An ordered monolayer of the thiol C10H5F17S (R-SH → RS* + ½ H2, R = 1H,1H,2H,2H-perfluorodecyl) on clean ZrN(100) surface (surface density 2.73 molecules per nm², 2 in each cell) was studied in rev-vdW-DF2 (remark: not checked against measurements), where its monolayer formation energy per molecule from the uncoated substrate and the vapor (negative values favorable) equals -2.61 eV, its area-normalised energy of reaction between the uncoated substrate and the vapour (negative when exothermic) equals -7.1 eV/nm² and its work function of the bare surface equals 2.73 eV.

Within r²SCAN+rVV10//rev-vdW-DF2, the reaction TaCp(CO)4* + H* → Ta(CO)4* + CpH* on N-terminated ε-TaN(10-11) (remark: the same calculation in rev-vdW-DF2 missed its lab check; only an estimate, as no saddle converged) is found to have a ΔE‡ from the separately adsorbed reactants of 0.95 eV.